Q: What does PBE give for ordered SrHf0.5Ti0.5O3 [I4/m] (remark: doubtful)?
A: The me* is 0.81 m_0.